Computed values

Ca₄N₂Se (space group Cmcm, No. 63); SevenNet-0 (machine-learned potential); volume: 20.1 Å³/atom
TeAsI (space group P3m1, No. 156); PET-MAD-S 1.6+D3(BJ) (machine-learned potential); volume: 32.0 Å³/atom
cadmium tin zinc selenide Cd₂Sn₂ZnSe₅ (space group R3m, No. 160), at 3 GPa; PBEsol; volume: 22.1 Å³/atom
barium lanthanum magnesium sulfide BaLa₂MgS₅ (space group I4/mcm, No. 140); PBEsol; volume: 24.0 Å³/atom